We ran rVV10 on PdSeS in No. 29 (remark: doubtful) and found that its G_VRH is 21.44 GPa, its E_VRH is 55.65 GPa, its VRH Poisson's ratio is 0.298, its aggregate compressional wave velocity VP is 3.633 km s⁻¹, its polycrystalline shear wave velocity is 1.948 km s⁻¹ and its Debye temperature from elastic constants is 233.6 K.
When PdNi3GeSi3 in No. 6 (external pressure of 4 GPa) is calculated with PET-OMat-S (machine-learned potential), the V/N is 13 Å³/atom.